Computed values

An ordered alloy with Li on 1 of 16 W sites in W (Im-3m) (neutral W15Li cell of symmetry Pm-3m, in tension along [100], other stresses relaxed) was studied in DFT (r2SCAN), where its separation of the neighboring tungsten atoms pulled apart most under tensile loading to 12.5% strain equals 3.593 Å, its separation of the neighboring tungsten atoms pulled apart most under tensile loading to 15% strain equals 3.677 Å and its separation of the neighboring tungsten atoms pulled apart most under tensile loading to 17.5% strain equals 3.743 Å.